DFT results

Compound, Space group, System, Theory, Remark, Result
rutile germanium(IV) oxide, -, "pair made of an As-for-Ge substitution and a vacancy on the Ge sublattice, charge -2, spin 1/2, about C1 symmetry, nucleus: O with 2 Ge at 1.91 to 1.92 Å, with the most spin", PBEsol on HSE06 geometries, -, isotropic ¹⁷O hyperfine coupling a -20.3 MHz; axial ¹⁷O hyperfine coupling b (A∥ = a + 2b) -84.8 MHz; quadrupole coupling eQVzz/h of ¹⁷O -6.10 MHz; net spin on the atom (in its Voronoi cell) 0.576 electrons
adsorbate-free Pt (111) facet, -, "C atom (in C2H5; bonded to 3 H and C; one of 2 alike) of the adsorbed product of the step ZnEt* → Zn* + Et* (earlier: ZnEt2 dissociates at its bond to Et), coverage 0.94 per nm²", r2SCAN ΔSCF on r2SCAN+rVV10 geometries, "its lab check passed, but had no case like this; the program warned about the relaxation's electronic state; the product may have lower forms", "core-level C 1s binding energy (from the Fermi level, calibrated to one measured line) 283.67 eV"
the gas-phase addition MoOCl3 + BCl3 → Mo(BCl2O)Cl4, -, -, r2SCAN-D4//ωB97X-D3(BJ), not checked against measurements, reaction enthalpy at 298 K -44.8 kJ/mol
amorphous oxide of Ga and Zn in the atomic ratio 2:1, -, "O atom (bonded to 2 Ga and 2 Zn; 2.76 Å from the defect) at interstitial H (charge -1; as H on metal; nearest metals Ga at 1.5 Å, Zn at 2.4 Å, Ga at 2.5 Å, Ga at 2.9 Å and Ga at 3.3 Å)", HSE06 on r2SCAN geometries, such values missed their lab check; a learned potential made the glass; usually not the lowest form at this charge, quadrupole coupling C_Q of ¹⁷O 2.55 MHz
cubic boron monoarsenide, F-43m, Li-for-B substitution, HSE06 hybrid DFT, -, transition level above valence band (+1/-1) 0.34 eV; transition level below conduction band (+1/-1) 1.48 eV; transition level above valence band (-1/-2) 0.85 eV; transition level below conduction band (-1/-2) 0.98 eV
amorphous phase of In-Ga-Zn-O with 5:1:3 cation stoichiometry, -, "O atom (bonded to 2 In and 2 Zn; 2.91 Å from the defect) at an O vacancy holding two H (charge +2; as one H on metal and a hydroxyl; the missing O was bonded to 2 In, 1 Ga and 1 Zn; nearest metals In at 2.2 Å, Zn at 2.2 Å, In at 2.3 Å, Ga at 2.3 Å and In at 3.4 Å)", r2SCAN meta-GGA, "not checked against measurements; a learned potential made the glass; without the cell's charged background, about 0.2 eV higher per unit of positive charge; with the core hole its sign may differ", initial-state O 1s binding-energy shift (relative to its element's mean in the defect-free film) 0.18 eV; initial-state O 1s binding-energy shift (relative to the same atom without the defect) 0.11 eV
third transition state for Si–N bond cleavage by aqueous H2PO4⁻ in the silicon nitride cluster model Si(OH)2F-NHSiH3, -, "3 further explicit waters, etchant at 1 mol/L, associative path; at this point: Si-N breaks", ωB97M-V/SMD//B3LYP-D4, -, Si-N Wiberg bond order (bond to the leaving group) 0.10; intrinsic atomic orbital charge on the central Si 1.97 e; intrinsic atomic orbital charge on the leaving N -1.01 e
amorphous oxide of In and Zn in the atomic ratio 1:5, -, "O atom (of a hydroxyl; neighbours Zn at 1.97 Å (which has 4 O), Zn at 2.01 Å (4 O), Zn at 2.06 Å (4 O); H at 1.006 Å; 1.01 Å from the defect) at interstitial H (charge +1; as a hydroxyl; nearest metals Zn at 2.2 Å, Zn at 2.3 Å, Zn at 2.4 Å, Zn at 2.5 Å and Zn at 2.6 Å)", r2SCAN with a full core hole, such values missed their lab check; a learned potential made the glass, shift of the onset of the O K-edge absorption (relative to the same atom without the defect) 1.94 eV; shift of the centroid of the O K-edge absorption (relative to the same atom without the defect) 0.98 eV